DFT results

- (100) Pd$_{3}$Co$_{4}$ surface (C2/m), 5.2 Å film: DFT-PBEsol total magnetic moment per atom 1.22 μ_B/atom
- (100) CoMgO$_{2}$ surface (Pmn2$_{1}$), 8.2 Å film: DFT-PBE (remark: not the ground state) total magnetic moment per atom 0.75 μ_B/atom
- Ru2CoSn (Fm-3m), (110) surface, 6.5 Å film: DFT-PBE total magnetic moment per atom 0.50 μ_B/atom
- CoNiSi2 (Pmm2): DFT-PBEsol total magnetic moment per atom 0.06 μ_B/atom
- GaCrS$_{2}$Br$_{2}$ (Pmm2): DFT-r2SCAN total magnetic moment per atom 0.50 μ_B/atom
- bcc Fe (Im-3m), (001) surface, 18.4 Å film: LDA (VWN) total magnetic moment per atom 2.32 μ_B/atom
- (100) PdPtFe$_{2}$ surface (I4/mmm), 7.6 Å film: r2SCAN+rVV10 total magnetic moment per atom 1.78 μ_B/atom
- FeOCl (Pmmn), ultrathin sheet, 1 layer: optB88-vdW (remark: not the ground state) total magnetic moment per atom 1.41 μ_B/atom